First-principles data

With HSE06, we obtain for triclinic ZnCuAgSiTeSe$_3$ [P1] a formation energy of -0.45 eV/atom.
With PBEsol, we obtain for stannite ZnCu$_2$GeS$_4$ a lowest zone-center optical phonon frequency (negative if imaginary) of 80.14 1/cm.
With r²SCAN+rVV10, we obtain for monoclinic PdSiS$_3$ [C2/m] (-2.25% axial strain in the [010] direction) a lowest zone-center optical phonon frequency (negative if imaginary) of 52.97 1/cm.
With LDA, we obtain for hexagonal WVSe$_2$Te$_2$ [P$\bar{6}$m2] an average DOS within approximately ±0.2 eV of the Fermi level of 0.775 states/eV per atom, a maximum local spin moment of 0.000 Bohr magnetons and a spin polarisation of the electronic states near the Fermi level of 2.42 %.
Calculations on orthorhombic Au$_4$Fr$_4$Se$_3$S [Imm2] with PBEsol yield a calculated band gap of 1.49 eV.
With PBEsol, we obtain for orthorhombic InZr$_4$Sc [Cmmm] a bulk modulus B of 88 GPa.
With Stillinger-Weber (force field), we obtain for orthorhombic Zn$_2$HgTeSe$_2$ [Imm2] a highest Γ-point phonon frequency of the simulation cell of 316.6 1/cm.
Calculations on tetragonal Ga$_2$CuAgSe$_4$ [I$\bar{4}$2m] (with the lattice vectors of AgCuAl$_2$Se$_4$) with PET-MAD-S 1.6+D3(BJ) (machine-learned potential) (remark: without LO-TO splitting) yield a highest-frequency Γ mode without LO–TO splitting of 260 1/cm.
Calculations on NiPtF6 [R-3] (-0.75% biaxial strain in the (10-10) plane) with SevenNet-0 (machine-learned potential) yield a lowest zone-center optical phonon frequency (negative if imaginary) of 130.1 1/cm.
With r²SCAN, we obtain for AsCu3 [Pm-3m] (at 3 GPa) an average DOS within approximately ±0.2 eV of the Fermi level of 0.270 states/eV per atom.
With MACE-MPA-0+D3(BJ) (machine-learned potential), we obtain for monoclinic Zn$_2$Ge$_3$O$_8$ [C2/m] a formation energy of -1.78 eV/atom.
Calculations on Cd4SSe2Te [R3m] with LDA yield an average DOS within approximately ±0.2 eV of the Fermi level of 0.207 states/eV per atom.
With PET-MAD-S 1.6 (machine-learned potential), we obtain for tetragonal ZnBeSi$_2$P$_4$ [I$\bar{4}$] an elastic stiffness c44 of 77.79 GPa, a ν$_{VRH}$ of 0.218, an aggregate compressional wave velocity V$_P$ of 7.570 km/s, a shear sound speed (polycrystalline) of 4.546 km/s and a Debye temperature derived from elastic moduli of 572.9 K.
Calculations on tetragonal Al$_3$Fe$_4$Ge [P4/mmm] with PBEsol yield a lowest zone-center optical phonon frequency (negative if imaginary) of 122.7 1/cm.
Calculations on cubic CdScLaLi [F$\bar{4}$3m] with HSE03 yield a lowest zone-center optical phonon frequency (negative if imaginary) of 103.8 1/cm.
With PBEsol, we obtain for tetragonal SnPd$_2$Au [I$\bar{4}$m2] a bulk modulus B of 163 GPa.
Calculations on tetragonal Hf$_4$CB$_3$ [P4/mmm] with r²SCAN yield an average DOS within approximately ±0.2 eV of the Fermi level of 0.403 states/eV per atom.
With HSE06+BSE, we obtain for CsYHgF6 [P312] (+1% uniaxial strain along [0001]) a binding energy E$_b$ of the lowest-energy direct exciton of 2.294 eV, an energy of the first bright exciton of 3.819 eV and an index of refraction at 589 nm (excitons included) of 1.544.
With DD-RSH-CAM, we obtain for Ga2Al3P2Sb3 [R3m] a calculated minimum direct band gap of 0.896 eV.
Calculations on tetragonal ScBaSiF [P4/nmm] (-0.75% isotropic strain within the (100) plane) with r²SCAN yield a lowest zone-center optical phonon frequency (negative if imaginary) of 63.77 1/cm.
As measured, Sc2Ge2O7 (C2/m) has a refractive index of 1.847. Calculations on thortveitite-type Sc2Ge2O7 [C2/m] with PBEsol yield a mean electronic dielectric constant ε$_∞$ of 3.888 and a long-wavelength refractive index n$_∞$ averaged over polarisation directions of 1.972.
With HSE06+D3, we obtain for rhombohedral AuCN [R3m] an average volume per atom of 20.7 Å3/atom.
Calculations on orthorhombic SnY [Cmcm] with LDA yield a calculated band gap of 0.00 eV.
Calculations on 2H-WSe$_2$ (+3% axial strain in the [11$\bar{2}$0] direction) with rev-vdW-DF2 yield a strain energy per atom of 9.487 meV atom⁻¹ and an axial stress under uniaxial loading (tensile positive) of 4.798 GPa.
With PBEsol, we obtain for monoclinic Sn$_2$HfO$_6$ [Cm] a static relative permittivity of 12.9.
With PBEsol, we obtain for trigonal V$_3$HfSi$_2$C$_6$ [P3m1] an average volume per atom of 11.6 Å3/atom.
Calculations on chalcopyrite CuBSe2 [I-42d] with PBEsol yield a bulk modulus B of 101 GPa.
With PBEsol, we obtain for Sn2GePb2 [R-3m] a lowest zone-center optical phonon frequency (negative if imaginary) of 14.21 1/cm.
With PET-OMat-S+D3(BJ) (machine-learned potential), we obtain for tetragonal ordered Ga$_{0.8}$Al$_{0.2}$N [I$\bar{4}$m2] an average volume per atom of 11.3 Å3/atom.
With r²SCAN, we obtain for orthorhombic ordered Si$_{0.5}$Sn$_{0.5}$ [Pmma] (+2.4% isotropic strain within the (001) plane) an average volume per atom of 27.7 Å3/atom.
With r²SCAN, we obtain for trigonal TiWNbC$_3$ [P3m1] an average volume per atom of 13.3 Å3/atom.
With HSE06, we obtain for MoCo [P4/mmm] (+2% biaxial strain in the (001) plane) an average volume per atom of 12.8 Å3/atom.